Computed values

* BaAu2ZnAl in I-4m2: r²SCAN occupation n_5p per Ba atom 6.0, Ba 5p-band center vs. EF (occupied states) -13.63 eV, occupation n_5d per Au atom 9.7, Au 5d-band center vs. EF (occupied states) -4.99 eV, occupation n_3d per Zn atom 10, Zn 3d-band center vs. EF (occupied states) -7.58 eV
* monoclinic NaMnF4 in P21/c: r2SCAN+U occupation n_3d per Mn atom 4.7, Mn 3d-band center vs. VBM (occupied states) -3.59 eV, occupation n_2p per F atom 5.7, F 2p-band center vs. VBM (occupied states) -3.62 eV